First-principles data

formula	case	functional	remark	result
a 4-atom Co cluster on monolayer 1T-HfS2	lowest form found, unreacted with the surface	DFT-PBEsol	the same calculation in r2SCAN+rVV10 missed its lab check; rests on an intact structure that is metastable against reacting with the surface; the flat form isn't level	energy to detach one atom as an isolated adatom -0.28 eV; energy to split into adsorbed clusters of 2 and 2 atoms 0.50 eV
Sn_3 cluster on the bare TiN(111) surface with Ti as the outermost layer	most favorable adsorption geometry found, cluster unreacted with the surface	DFT-PBEsol	the same calculation in r2SCAN+rVV10 missed its lab check; a much lower form may have been missed; the program warned about an electronic state; the slab's magnetism may be an artefact	energy to detach one atom as an isolated adatom 0.27 eV; binding energy per atom against free atoms (positive if bound) 4.83 eV
a 6-atom Rh cluster on Cu(111)	lowest form found, unreacted with the surface	DFT-PBEsol	the same calculation in r2SCAN+rVV10 missed its lab check; the program warned about an electronic state	energy to detach one atom as an isolated adatom 1.93 eV
Au_3/α-cristobalite SiO2(101) with 4.9 single Si–OH groups per nm²	most favorable adsorption geometry found, cluster unreacted with the surface	r2SCAN+rVV10	this method missed its lab check; may include a change of the surface itself	energy to detach one atom as an isolated adatom 1.11 eV
cluster of 4 Rh atoms on a MoTe2 monolayer	most favorable adsorption geometry found, cluster unreacted with the surface	DFT-PBEsol	the same calculation in r2SCAN+rVV10 missed its lab check; rests on an intact structure that is metastable against reacting with the surface; the flat form isn't level	energy to detach one atom as an isolated adatom 1.42 eV